formula  symmetry  method  birefringence δ  real part of the refractive index
Sn2SeBr2  C2/m, No. 12  r²SCAN, of the electrons alone, at long wavelengths  0.490  2.799